Computed values

At the r²SCAN + SOC level, SnSi₂O₆ [C2/c, No. 15] shows a valence-band spin-splitting energy of 0.00 meV, a spin-splitting coefficient α_VB of 0.00 eV Å, an energy separation of the spin-split conduction bands of 0.00 meV and a conduction-band spin-splitting constant α of 0.00 eV Å.